Calculated properties

the gas-phase reaction Si(NMe2)4 + H2S → Si(NMe2)3(SH) + HNMe2
functional: CCSD(T)//PBE0-D3(BJ)
remark: not checked against measurements
ΔH_298K for the reaction: 6.8 kJ mol⁻¹

InGaZnO4 (amorphous), Ga atom (bonded to 4 O; 2.99 Å from the defect) at an O vacancy holding one H (charge -1; as H on metal; the missing O was bonded to 1 In and 2 Zn; nearest metals Zn at 1.9 Å, In at 2.2 Å, Zn at 2.4 Å, Ga at 3.0 Å and Zn at 3.5 Å)
functional: HSE06 on r²SCAN geometries
remark: such values missed their lab check; a learned potential made the glass; metals trap two of the electrons, and in HSE06 such forms are almost never as stable as charge +1
nuclear quadrupole coupling constant C_Q of ⁷¹Ga: 16.1 MHz